First-principles data

* Hf3ZrO8 in I-42m, neutral Li interstitial, 24-atom cell: PBEsol displacement d_max of the most displaced host atom 0.228 Å
* LiSi2N3 in Cmc21, Sb substituting for Si, 1 in 12: mBJ total magnetization of the cell 1 μB, largest local magnetic moment (spin contribution) 0.292 μB
* orthorhombic ordered LiTa₀.₅Nb₀.₅O₃ in Amm2, W incorporated on the Ta sublattice, 1/4 substitution: PBE total magnetization of the cell 0.999 μB
* (100)-oriented monoclinic BaLa₂Cl₈ surface in C2/m, film thickness 4.2 Å: PBEsol computed band gap 3.87 eV
* monoclinic ordered Si₁.₅Ge₀.₅C in P2₁, As incorporated on the Ge sublattice, 1/4 substitution: PET-OMat-S (machine-learned potential) substitution energy E_sub 0.22 eV
* monoclinic ordered GeSe₀.₅Te₀.₅ in P2₁/m: rev-vdW-DF2 hole effective mass (harmonic mean over directions) 0.310 m₀
* orthorhombic TiWSi₄ in F222: PBEsol density of states within about 0.4 eV of the Fermi energy 0.349 states/eV per atom
* Al5GaN6, (10-10) film, about 9 Å thick ({11-20} on the underlying hexagonal axes), with In for the outermost Al: PBEsol average nearest-neighbour interatomic distance 1.931 Å, thickness d from the bottommost to the topmost atom 8.369 Å, separation between a replacement atom and the closest atom in the rest of the thin film 2.118 Å
* (110)-oriented orthorhombic CoPd₂Ni surface in Pmm2, film thickness 8.5 Å: PBEsol E_surf 1.84 J m⁻²
* Li₂Te, thin film exposing the (111) face, approx. thickness 11 Å, In instead of the outermost Li: PBE average nearest-neighbour interatomic distance 2.916 Å, thickness d from the bottommost to the topmost atom 11.21 Å, separation between a replacement atom and the closest atom in the rest of the thin film 3.232 Å
* (11-20)-oriented rhombohedral ordered Mg₀.₅Cd₀.₅Te surface in R3m, film thickness 11.6 Å: PBE valence band maximum below the vacuum level 5.53 eV
* B2 TiRu in Pm-3m: optB86b-vdW density of states within about 0.4 eV of the Fermi energy 0.314 states/eV per atom